[HSE] rhombohedral Mg2PtCu3 in R-3m, No. 166: electronic DOS in a window of about ±0.4 eV centered on the Fermi energy = 0.199 states/eV per atom
[PET-OMat-S (machine-learned potential)] orthorhombic La2Ni4InPb in Pmm2, No. 25, superlattice, 1/1 stacking: Debye temperature from elastic constants = 210.7 K